Relaxed structures from a DFT study of these cases:
- an O vacancy with added F near the interface of amorphous HfO2 on amorphous Al2O3
- an O vacancy near the interface of amorphous HfO2 on amorphous Al2O3

They can include metastable forms and reference structures, such as a clean host or a free molecule. Learned potentials proposed many of the starting structures, and made any amorphous part.

A periodic cell (Al52FHf40O158, charge +3), relaxed in r2SCAN:
251
Lattice="11 0 0 0 11 0 0 0 23.3476" pbc="T T T"
O 0.752 4.496 0.143
Hf 0.037 6.523 0.225
Hf 1.192 9.475 0.291
Hf 4.694 2.312 0.448
O 2.43 0.139 0.538
O 9.675 3.057 0.519
O 3.775 5.436 0.497
O 7.104 7.241 0.661
Hf 8.159 1.828 0.828
Hf 4.528 9.999 0.94
O 1.765 7.558 1.127
Hf 8.066 8.934 1.103
O 10.057 8.202 1.165
O 4.412 7.835 1.262
O 8.578 10.971 1.514
O 7.49 4.953 1.581
O 0.999 1.903 1.688
Hf 5.37 5.824 1.814
O 6.306 9.815 1.814
O 4.397 1.164 2.014
O 5.066 3.772 1.981
O 10.193 5.617 2.021
Hf 0.046 3.718 2.118
O 0.969 9.743 2.352
O 7.051 1.763 2.661
O 3.496 9.914 2.668
Hf 2.373 0.697 2.756
Hf 2.851 7.987 2.869
O 1.647 4.384 2.983
Hf 10.673 8.277 3.153
O 8.433 9.007 3.187
Hf 8.448 5.24 3.305
O 3.884 6.32 3.25
Hf 7.348 10.874 3.392
O 9.517 3.447 3.518
O 6.606 6.419 3.514
Hf 5.273 2.654 3.682
O 1.224 7.105 3.685
O 3.488 1.822 4.152
O 9.425 6.929 4.184
O 1.267 0.816 4.441
O 7.051 3.968 4.386
O 8.943 0.516 4.513
Hf 2.508 5.209 4.484
O 4.454 4.305 4.623
Hf 7.462 7.909 4.73
O 6.333 9.687 4.771
O 3.015 8.807 4.878
O 10.784 9.116 4.972
Hf 8.383 2.47 5.051
O 6.432 1.536 5.171
Hf 10.765 0.077 5.483
O 1.901 3.536 5.541
Hf 5.833 5.456 5.603
O 3.205 7.593 5.631
O 7.799 6.02 5.767
O 5.736 7.472 5.872
O 4.154 0.2 6.112
Hf 2.63 1.627 6.082
O 10.055 5.067 6.133
O 1.313 6.023 6.078
Hf 10.471 7.163 6.109
Hf 4.669 9.218 6.144
O 10.273 2.054 6.178
O 8.584 8.566 6.231
O 1.407 0.018 6.848
F 3.86 5.587 6.802
O 8.099 3.148 6.91
O 4.336 2.798 6.981
Hf 0.649 4.11 7.012
Hf 5.627 1.216 7.202
O 0.853 8.222 7.351
O 9.895 10.616 7.418
O 6.297 5.001 7.53
Hf 8.44 5.072 7.535
O 7.698 0.796 7.563
Hf 7.943 9.809 7.599
Hf 2.448 7.033 7.706
O 5.884 10.045 7.664
O 1.621 2.422 7.828
O 9.577 6.894 7.888
O 3.681 8.711 7.952
Hf 9.404 1.786 8.086
O 10.06 3.796 8.426
O 1.505 5.324 8.405
Hf 0.646 9.986 8.401
Hf 4.845 4.057 8.613
O 3.882 0.777 8.69
O 5.974 2.394 8.914
O -0.001 0.826 9.375
O 4.063 5.97 9.359
O 8.406 9.219 9.389
Hf 4.282 9.929 9.504
Hf 2.22 1.671 9.635
O 8.37 5.465 9.579
O 3.175 3.539 9.693
O 2.122 10.358 9.804
O 2.006 7.349 9.869
Hf 9.417 7.302 9.897
O 8.864 2.168 10.012
O 10.975 8.696 9.961
O 5.822 8.465 10.06
Hf 2.134 5.248 10.312
O 5.885 10.957 10.429
Hf 9.587 4.031 10.543
O 0.791 3.754 10.556
O 5.606 4.021 10.786
Hf 5.603 1.911 10.864
Hf 4.66 7.086 10.93
O 10.558 6.026 11.013
Hf 7.278 9.614 11.1
O 3.722 1.498 11.245
O 3.617 8.85 11.215
Hf 10.188 0.859 11.311
Hf 1.503 8.913 11.405
O 8.408 7.869 11.533
O 1.289 1.439 11.603
O 8.254 0.28 11.792
O 3.182 6.017 11.981
O 10.178 2.703 12.142
O 8.267 4.405 12.075
Al 6.537 4.694 12.087
O 6.209 6.454 12.067
O 10.966 10.118 12.114
Al 0.89 3.166 12.241
Al 2.749 1.203 12.734
O 6.467 2.097 12.693
Al 10.745 6.26 12.784
O 1.097 7.457 12.855
Al 7.522 7.319 13.013
O 6.832 9.075 13.015
O 0.681 4.778 13.099
O 2.129 10.428 13.202
Al 8.123 1.329 13.35
O 2.269 2.906 13.366
O 4.255 0.62 13.635
O 9.082 6.311 13.579
Al 2.71 6.632 13.619
O 9.826 0.725 13.696
O 6.581 4.554 13.88
Al 0.334 10.666 13.892
Al 8.376 4.526 14.003
O 3.55 8.188 13.991
Al 5.62 1.542 14.184
O 8.637 2.795 14.322
Al 3.585 10.006 14.266
O 7.011 0.472 14.53
O 4.374 5.841 14.457
Al 1.546 4.089 14.681
Al 6.832 9.71 14.68
O 6.757 7.273 14.755
O 0.883 1.197 14.876
Al 10.232 2.107 14.927
Al 4.903 7.517 15.008
Al 5.373 4.574 15.141
O 1.977 5.842 15.079
O 10.83 9.625 15.222
O 10.846 3.811 15.341
O 5.177 9.477 15.31
O 5.212 2.764 15.415
O 8.229 9.164 15.618
O 8.434 5.18 15.809
O 3.088 10.817 15.779
Al 8.21 7.296 15.903
Al 2.202 1.348 16.036
O 2.415 3.2 15.992
O 9.986 7.061 16.214
O 9.675 1.199 16.341
Al 10.255 5.185 16.429
Al 9.327 10.399 16.364
Al 0.06 8.44 16.51
O 4.282 7.29 16.666
Al 2.337 6.273 16.813
O 5.846 4.882 16.879
Al 4.347 10.293 17.008
Al 5.521 2.36 17.182
O 1.629 7.912 17.157
Al 7.62 4.645 17.318
O 0.752 5.502 17.342
O 5.339 0.683 17.408
O 7.258 2.838 17.367
O 7.357 7.157 17.488
Al 8.526 1.64 17.571
O 10.345 9.669 17.645
O 8.016 10.966 17.604
O 2.507 1.548 17.744
Al 2.553 3.387 17.782
Al 5.604 7.594 17.8
O 3.201 5.166 17.922
O 9.613 4.392 17.961
O 5.502 9.302 18.024
O 2.954 10.07 18.198
O 4.422 3.149 18.421
Al 4.913 4.961 18.459
Al 2.107 8.657 18.69
Al 6.827 10.279 18.672
O 1.174 3.542 18.938
Al 0.169 5.054 19.032
O 9.138 2.049 19.145
O 7.651 5.121 19.061
Al 2.684 0.512 19.245
O 5.339 6.564 19.171
Al 10.688 10.375 19.24
Al 8.01 7.014 19.268
O 0.854 0.639 19.534
O 9.728 6.892 19.51
O 7.626 8.885 19.502
Al 8.841 3.825 19.604
O 0.69 9 19.698
O 1.124 6.27 19.941
O 3.083 7.914 19.916
O 6.707 0.44 20.096
Al 0.986 2.303 20.197
O 2.748 1.999 20.283
O 5.397 4.427 20.263
Al 4 3.202 20.378
O 9.456 10.783 20.411
Al 8.271 1.274 20.547
O 10.296 4.225 20.548
Al 0.01 7.563 20.459
O 3.791 10.66 20.523
Al 2.702 6.302 20.742
O 7.872 3.051 20.898
Al 5.739 6.092 20.981
O 7.274 6.992 21.004
O 3.01 4.53 21.095
Al 3.985 8.898 21.117
Al 7.245 8.739 21.214
Al 5.295 0.328 21.259
O 5.08 2.252 21.428
O 5.657 9.39 21.57
Al 6.402 3.493 21.66
O 4.334 6.968 21.694
O 0.478 2.393 21.913
O 0.078 8.086 22.177
Al 9.537 10.626 22.155
O 8.461 1.002 22.335
Al 10.377 3.846 22.346
O 6.386 5.108 22.423
O 1.94 6.326 22.394
O 8.389 9.299 22.456
O 9.44 5.528 22.721
O 3.092 8.96 22.736
Al 2.509 4.554 22.874
O 0.073 10.951 22.915
O 5.183 0.423 23.041
O 2.823 2.793 23.224
Al 1.359 1.536 23.284
O 6.626 2.74 23.324
Al 7.777 5.732 23.328
Al 3.33 7.136 23.295

A periodic cell (Al52FHf40O158, charge +1), relaxed in r2SCAN:
251
Lattice="11 0 0 0 11 0 0 0 23.3476" pbc="T T T"
O 0.704 4.517 0.146
Hf 0.013 6.547 0.216
Hf 1.113 9.478 0.337
Hf 4.631 2.24 0.432
O 2.308 0.145 0.516
O 9.589 3.083 0.532
O 3.844 5.391 0.518
O 6.965 7.207 0.553
Hf 8.099 1.778 0.818
Hf 7.959 8.872 1.044
Hf 4.433 10.001 1.03
O 9.913 8.158 1.051
O 4.327 7.761 1.413
O 8.498 10.896 1.386
O 1.436 7.612 1.456
O 0.847 1.927 1.649
O 7.446 4.968 1.601
O 6.237 9.772 1.778
Hf 5.397 5.766 1.912
O 4.318 1.029 1.982
O 5.001 3.645 2.004
Hf 10.972 3.773 2.116
O 10.199 5.768 2.112
O 0.612 9.9 2.29
O 6.931 1.594 2.588
O 3.182 9.812 2.609
Hf 2.049 0.589 2.724
O 1.625 4.308 2.974
Hf 10.628 8.117 3.001
Hf 2.859 7.851 3.074
O 8.449 8.93 3.09
O 3.889 6.149 3.324
Hf 8.343 5.34 3.378
O 6.663 6.672 3.375
Hf 7.374 10.726 3.385
O 9.502 3.556 3.537
Hf 5.164 2.374 3.58
O 1.203 7.036 3.96
O 9.031 0.659 4.139
O 3.286 1.626 4.066
O 6.995 3.893 4.152
O 9.416 6.976 4.335
O 0.982 0.721 4.417
Hf 2.64 4.923 4.496
O 6.057 9.552 4.493
O 4.468 4.002 4.667
Hf 8.381 2.437 4.917
Hf 7.493 7.932 4.857
O 10.925 8.978 4.883
O 3.189 8.817 4.952
O 6.436 1.501 5.151
Hf 10.404 10.817 5.468
O 1.831 3.371 5.561
O 7.587 5.96 5.638
O 8.514 9.62 5.61
O 3.731 7.654 5.706
Hf 2.344 1.381 5.917
Hf 6.04 4.576 5.927
Hf 0.026 7.119 5.919
O 1.747 5.889 6.125
O 10.012 1.915 6.175
O 10.306 5.168 6.173
Hf 4.825 9.411 6.205
O 4.135 0.397 6.25
O 7.794 3.475 6.583
O 6.562 8.284 6.658
O 1.275 10.864 6.708
F 4.248 5.676 6.803
O 4.921 3.236 7.099
Hf 0.81 4.137 7.143
Hf 5.73 1.39 7.369
Hf 8.613 5.272 7.445
O 1.13 8.126 7.354
Hf 7.832 9.737 7.509
O 9.92 10.479 7.517
O 7.776 0.827 7.586
O 9.483 7.252 7.562
O 1.627 2.321 7.812
Hf 2.819 7.023 7.754
O 6.548 5.245 7.879
O 5.838 10.346 7.85
O 3.763 8.827 8.007
Hf 9.554 1.633 8.157
O 10.06 3.739 8.301
Hf 0.738 9.923 8.389
O 1.533 5.476 8.475
O 4.025 1.022 8.817
Hf 5.144 4.249 8.908
O 6.195 2.442 9.116
O 0.011 0.762 9.404
O 4.171 6.068 9.375
O 8.41 9.241 9.363
O 8.647 5.584 9.464
Hf 4.328 10.09 9.535
O 3.255 3.668 9.641
Hf 2.291 1.805 9.686
O 2.197 10.473 9.746
Hf 9.507 7.444 9.784
O 0.082 8.714 9.926
O 8.976 2.215 10.019
O 2.325 7.427 10.036
O 5.811 8.554 10.085
Hf 2.187 5.334 10.373
O 0.874 3.742 10.513
Hf 9.653 4.087 10.512
O 5.888 10.995 10.607
O 5.614 4.066 10.939
Hf 5.628 1.929 10.977
O 10.681 6.08 10.96
Hf 4.542 7.289 10.975
Hf 7.335 9.634 11.067
Hf 10.22 0.903 11.348
O 3.719 1.629 11.325
O 3.674 9.114 11.343
Hf 1.572 8.972 11.428
O 8.494 7.872 11.467
O 1.31 1.471 11.629
O 8.284 0.331 11.785
O 8.283 4.485 12.004
O 3.261 5.984 12.05
Al 6.56 4.844 12.136
O 6.198 6.577 12.059
O 10.991 10.143 12.124
O 10.22 2.785 12.151
Al 0.929 3.211 12.24
Al 10.803 6.315 12.731
Al 2.757 1.24 12.787
O 6.505 2.11 12.775
O 1.158 7.505 12.854
Al 7.588 7.367 12.971
O 6.974 9.116 13.009
O 0.75 4.836 13.062
O 2.14 10.469 13.242
Al 8.136 1.343 13.366
O 2.272 2.936 13.402
O 9.138 6.338 13.549
O 4.276 0.646 13.665
O 9.855 0.769 13.684
Al 2.763 6.616 13.661
O 6.641 4.625 13.895
Al 0.351 10.687 13.895
Al 8.431 4.564 13.993
O 3.58 8.198 13.991
Al 5.651 1.534 14.243
O 8.659 2.828 14.311
Al 3.61 10.021 14.271
O 4.399 5.861 14.49
O 7.054 0.469 14.566
Al 1.558 4.117 14.693
O 6.791 7.328 14.74
Al 6.869 9.697 14.684
O 0.891 1.217 14.892
Al 10.251 2.143 14.919
Al 4.928 7.529 15.021
Al 5.409 4.608 15.143
O 1.967 5.861 15.106
O 10.833 9.654 15.227
O 10.852 3.855 15.318
O 5.201 9.5 15.291
O 5.237 2.803 15.414
O 8.247 9.179 15.659
O 8.441 5.219 15.803
O 3.086 10.818 15.789
Al 8.222 7.309 15.907
O 2.407 3.211 16.013
Al 2.202 1.353 16.057
O 9.994 7.088 16.217
O 9.675 1.231 16.329
Al 10.258 5.204 16.446
Al 9.336 10.431 16.368
Al 0.063 8.464 16.514
O 4.305 7.34 16.679
Al 2.286 6.275 16.841
O 5.849 4.893 16.891
Al 4.342 10.31 17.018
Al 5.514 2.399 17.186
O 1.63 7.937 17.174
Al 7.637 4.681 17.336
O 5.324 0.718 17.355
O 7.256 2.862 17.382
O 0.725 5.527 17.387
O 7.358 7.149 17.485
O 8.028 0.001 17.614
Al 8.535 1.677 17.566
O 10.349 9.697 17.646
O 2.46 1.554 17.767
Al 2.517 3.397 17.803
Al 5.613 7.614 17.812
O 9.576 4.387 17.939
O 3.178 5.185 17.94
O 5.516 9.331 18.024
O 2.961 10.084 18.224
O 4.386 3.156 18.411
Al 4.891 4.972 18.457
Al 2.112 8.676 18.706
Al 6.853 10.277 18.669
O 1.135 3.557 18.964
O 9.149 2.054 19.148
Al 0.125 5.066 19.053
O 7.604 5.13 19.085
O 5.313 6.579 19.172
Al 2.648 0.52 19.268
Al 8.016 6.981 19.257
Al 10.663 10.378 19.252
O 9.741 6.874 19.486
O 7.647 8.873 19.469
O 0.822 0.637 19.562
Al 8.791 3.835 19.589
O 0.669 8.998 19.69
O 3.025 7.915 19.983
O 6.673 0.435 20.083
O 1.09 6.231 20.056
Al 0.944 2.311 20.198
O 2.702 2.01 20.305
O 5.314 4.423 20.26
Al 3.934 3.221 20.407
O 9.415 10.775 20.405
Al 8.244 1.271 20.521
Al 10.995 7.568 20.455
O 10.221 4.244 20.562
O 3.714 10.655 20.576
O 7.801 3.023 20.848
Al 2.672 6.308 20.828
Al 5.757 6.068 20.941
O 7.274 6.988 20.976
Al 5.251 0.299 21.248
O 2.952 4.54 21.18
Al 7.217 8.725 21.166
Al 3.943 8.913 21.155
O 5.02 2.233 21.433
O 5.633 9.379 21.488
Al 6.354 3.454 21.648
O 4.365 6.95 21.698
O 0.407 2.409 21.909
O 0.097 8.084 22.169
Al 9.466 10.616 22.158
O 8.42 1.015 22.307
Al 10.312 3.859 22.353
O 6.408 5.065 22.36
O 8.338 9.278 22.406
O 1.997 6.394 22.556
O 9.402 5.53 22.759
O 3.116 8.906 22.845
O 0.019 10.931 22.872
O 5.088 0.353 23.027
Al 2.495 4.554 22.954
Al 1.265 1.539 23.265
O 6.564 2.7 23.316
O 2.759 2.782 23.262
Al 7.726 5.714 23.324
Al 3.506 7.095 23.302

A periodic cell (Al52FHf40O158, charge -1), relaxed in r2SCAN:
251
Lattice="11 0 0 0 11 0 0 0 23.3476" pbc="T T T"
O 6.614 2.686 0.001
O 0.706 4.52 0.112
Al 3.353 7.174 0.125
Hf 10.975 6.563 0.213
Hf 1.19 9.569 0.31
Hf 4.678 2.246 0.432
O 2.432 0.213 0.466
O 9.628 3.018 0.508
O 3.761 5.486 0.648
O 6.978 7.225 0.64
Hf 8.156 1.722 0.851
Hf 4.445 10.036 1.023
O 8.881 10.828 0.982
O 1.393 7.693 1.201
Hf 8.014 8.943 1.167
O 9.826 8.004 1.317
O 4.423 7.837 1.486
O 0.945 1.909 1.599
O 7.522 4.982 1.602
O 6.305 10.015 1.723
Hf 5.504 5.827 1.841
O 4.371 1.054 2.001
O 5.088 3.712 1.96
Hf 0.039 3.7 2.082
O 10.248 5.572 2.062
O 0.587 10.015 2.183
O 3.059 9.831 2.535
Hf 2.255 0.723 2.703
O 7.108 1.556 2.686
O 1.702 4.343 2.896
Hf 0.138 8.158 2.974
O 8.072 9.12 3.265
Hf 8.55 5.289 3.351
O 9.536 3.407 3.481
O 6.784 6.495 3.483
O 4.312 6.24 3.579
O 1.791 7.161 3.62
Hf 3.595 8.154 3.591
Hf 5.275 2.608 3.657
Hf 6.88 10.717 3.711
O 3.476 1.73 4.119
O 9.621 7.041 4.091
O 5.128 9.489 4.091
O 7.039 3.914 4.276
O 1.192 0.878 4.379
Hf 2.597 5.16 4.389
O 8.855 0.409 4.5
O 4.468 4.124 4.668
O 0.057 9.054 4.807
Hf 8.405 2.369 4.933
Hf 7.668 7.912 4.859
O 6.371 1.451 5.139
Hf 5.872 5.48 5.396
Hf 10.725 10.988 5.36
O 1.934 3.536 5.488
O 7.942 5.913 5.562
O 3.311 8.158 5.604
O 6.95 9.804 5.633
O 1.49 6.08 5.936
O 5.927 7.479 5.907
Hf 2.612 1.61 6.046
O 10.26 1.978 6.038
O 10.207 5.078 6.024
Hf 10.62 7.183 6.052
O 4.157 0.225 6.235
Hf 4.883 9.301 6.226
O 8.935 8.455 6.311
F 3.969 5.716 6.598
O 1.413 0.012 6.745
O 8.176 3.144 6.779
O 4.365 2.824 7.02
Hf 0.772 4.205 6.977
Hf 5.647 1.268 7.281
O 6.365 5 7.336
O 0.951 8.252 7.318
O 9.934 10.642 7.349
Hf 8.534 5.045 7.399
Hf 7.979 9.878 7.443
Hf 2.62 7.159 7.517
O 7.754 0.858 7.564
O 1.627 2.433 7.787
O 9.779 6.75 7.862
O 5.894 10.18 7.916
Hf 9.496 1.808 7.981
O 3.807 8.731 8.03
O 10.144 3.822 8.326
O 1.667 5.438 8.289
Hf 0.685 10.017 8.353
Hf 4.98 4.128 8.564
O 3.984 0.913 8.837
O 6.095 2.463 8.921
O 0.023 0.846 9.325
O 4.22 5.972 9.302
O 8.35 9.157 9.266
O 8.358 5.449 9.455
Hf 4.324 10.011 9.548
Hf 2.233 1.766 9.638
O 3.266 3.574 9.595
O 2.146 10.416 9.743
Hf 9.443 7.344 9.789
O 8.93 2.217 9.918
O 2.231 7.367 9.921
O 10.984 8.727 9.867
O 5.809 8.518 10.112
Hf 2.258 5.3 10.203
O 0.878 3.819 10.505
Hf 9.577 4.081 10.462
O 5.866 10.998 10.591
Hf 5.533 1.967 10.834
O 5.619 4.056 10.77
Hf 4.549 7.186 10.891
O 10.519 6.054 10.963
Hf 7.32 9.624 11.023
Hf 10.205 0.902 11.254
O 3.665 1.623 11.311
Hf 1.507 8.912 11.329
O 3.616 8.996 11.292
O 8.411 7.865 11.464
O 1.265 1.488 11.586
O 8.283 0.32 11.722
O 8.252 4.464 12.006
Al 6.522 4.789 12.035
O 3.196 5.971 11.989
O 6.148 6.53 12.03
O 10.175 2.768 12.063
O 10.962 10.142 12.073
Al 0.877 3.245 12.2
O 6.44 2.104 12.654
Al 10.727 6.295 12.724
Al 2.697 1.246 12.764
O 1.092 7.475 12.806
Al 7.505 7.359 12.952
O 6.906 9.12 12.978
O 0.622 4.812 13.102
O 2.09 10.485 13.22
Al 8.103 1.351 13.281
O 2.201 2.941 13.381
O 9.065 6.35 13.545
O 9.818 0.769 13.65
Al 2.709 6.618 13.614
O 4.204 0.667 13.674
O 6.579 4.615 13.827
Al 8.368 4.563 13.941
Al 0.302 10.679 13.859
O 3.497 8.206 14.002
Al 5.606 1.566 14.157
O 8.62 2.828 14.256
Al 3.54 10.029 14.258
O 7.005 0.495 14.487
O 4.349 5.884 14.462
Al 6.821 9.729 14.642
Al 1.494 4.101 14.686
O 6.733 7.318 14.722
O 0.838 1.207 14.896
Al 10.196 2.125 14.902
Al 4.872 7.55 15.005
Al 5.374 4.633 15.096
O 1.925 5.853 15.082
O 10.791 9.653 15.227
O 5.207 2.833 15.348
O 10.808 3.819 15.348
O 5.159 9.509 15.263
O 8.197 9.189 15.622
O 8.398 5.211 15.775
O 3.01 10.78 15.789
Al 8.176 7.311 15.878
O 2.375 3.199 16
Al 2.159 1.336 16.053
O 9.949 7.093 16.215
O 9.596 1.213 16.3
Al 10.215 5.191 16.435
Al 9.301 10.414 16.363
Al 0.024 8.47 16.53
O 4.284 7.365 16.673
Al 2.239 6.269 16.821
O 5.817 4.893 16.86
Al 4.311 10.307 16.992
Al 5.466 2.421 17.122
O 5.24 0.752 17.243
O 1.593 7.933 17.181
O 7.215 2.846 17.341
Al 7.604 4.653 17.299
O 0.682 5.529 17.376
O 7.327 7.167 17.471
Al 8.473 1.645 17.553
O 7.981 10.967 17.61
O 10.315 9.711 17.67
O 2.438 1.549 17.764
Al 2.513 3.394 17.79
Al 5.588 7.631 17.808
O 9.543 4.359 17.913
O 3.162 5.19 17.904
O 5.51 9.354 18.017
O 2.946 10.07 18.227
O 4.378 3.172 18.398
Al 4.878 4.985 18.451
Al 2.085 8.669 18.72
Al 6.873 10.217 18.711
O 1.137 3.569 18.953
O 7.572 5.113 19.038
O 9.113 2.023 19.122
Al 0.105 5.072 19.053
O 5.292 6.595 19.176
Al 2.643 0.509 19.267
Al 7.979 6.94 19.252
Al 10.621 10.377 19.323
O 9.713 6.829 19.47
O 7.649 8.821 19.5
O 0.813 0.633 19.565
Al 8.772 3.818 19.557
O 0.637 8.981 19.7
O 3.015 7.919 19.993
O 6.656 0.432 20.051
O 1.073 6.24 20.053
Al 0.954 2.315 20.18
O 2.717 2.013 20.292
O 5.314 4.442 20.27
Al 3.941 3.235 20.429
Al 8.242 1.247 20.521
O 10.204 4.223 20.529
Al 10.941 7.555 20.465
O 9.397 10.761 20.512
O 3.713 10.643 20.578
O 7.781 3.036 20.815
Al 2.654 6.329 20.859
Al 5.69 6.076 20.994
O 7.248 6.932 20.998
Al 5.258 0.286 21.233
O 2.966 4.56 21.194
Al 7.236 8.678 21.212
Al 3.962 8.881 21.175
O 5.037 2.251 21.449
O 5.651 9.371 21.459
Al 6.38 3.458 21.687
O 4.324 6.974 21.763
O 0.453 2.45 21.884
O 10.959 8.07 22.17
O 8.336 1.062 22.278
Al 10.318 3.861 22.337
O 6.338 5.07 22.445
Al 9.397 10.654 22.389
O 1.967 6.406 22.535
O 8.322 9.205 22.456
O 9.371 5.491 22.718
O 0.121 10.983 22.75
O 3.155 8.942 22.863
O 5.1 0.359 23.003
Al 2.502 4.599 22.979
Al 1.316 1.539 23.202
O 2.822 2.834 23.262
Al 7.736 5.744 23.324
